Simulation summary

When AlAg$_2$ in P2/m, no. 10 is calculated with LDA, the density of states within about 0.4 eV of the Fermi level is 0.269 states/eV per atom. We ran HSEsol on Re substituting for Mn in MnZnGa2 in P4/mmm (1 in 8) and found that its density of states within about 0.4 eV of the Fermi level is 0.236 states/eV per atom, its spin polarisation near the Fermi level is -2.26 %, its net spin moment of the cell is 1.848 μB and its largest spin moment on one atom is 4.077 μB. We ran HSEsol on Sb$_\text{Cr}$ in L12 Pt$_3$Cr in Pm$\bar{3}$m, no. 221 (sublattice concentration 1/8) and found that its density of states within about 0.4 eV of the Fermi level is 0.741 states/eV per atom, its spin polarisation near the Fermi level is 35.02 % and its largest spin moment on one atom is 3.424 μB. When Au$_4$Ag$_4$Hf in Cm, no. 8 is calculated with LDA, the density of states within about 0.4 eV of the Fermi level is 0.477 states/eV per atom. We ran PBEsol on neutral Vac$_\text{Nb}$ in AlCuNb in I4mm, no. 107 (periodic cell with 27 atoms) and found that its density of states within about 0.4 eV of the Fermi level is 0.456 states/eV per atom. We ran BEEF-vdW on neutral Vac$_\text{Au}$ (site 3 of 3) in Ga$_3$ZnAu$_4$Y$_2$ in P$\bar{4}$m2, no. 115 (periodic cell with 30 atoms) and found that its density of states within about 0.4 eV of the Fermi level is 0.540 states/eV per atom. When La2Ir3PdAl4 in P-4m2 is calculated with rev-vdW-DF2, the density of states within about 0.4 eV of the Fermi level is 0.640 states/eV per atom. When Fe$_\text{Ni}$ in Ni$_2$Mo in P6/mmm, no. 191 (sublattice concentration 1/24) is calculated with r2SCAN, the density of states within about 0.4 eV of the Fermi level is 0.883 states/eV per atom, the spin polarisation near the Fermi level is -14.37 %, the net spin moment of the cell is 5.47 μB and the largest spin moment on one atom is 3.060 μB. When B2 RuTi is calculated with r2SCAN-L, the density of states within about 0.4 eV of the Fermi level is 0.288 states/eV per atom. We ran PBEsol on CoIr$_2$Mn in P4/mmm, no. 123 and found that its density of states within about 0.4 eV of the Fermi level is 1.079 states/eV per atom, its spin polarisation near the Fermi level is 41.23 % and its largest spin moment on one atom is 2.408 μB. We ran rev-vdW-DF2 on perovskite AlTi$_3$C and found that its density of states within about 0.4 eV of the Fermi level is 0.702 states/eV per atom. We ran LDA on Ag$_\text{Au}$ in Cu$_{13}$Au$_2$ in P$\bar{1}$, no. 2 (sublattice concentration 1/4) and found that its density of states within about 0.4 eV of the Fermi level is 0.285 states/eV per atom.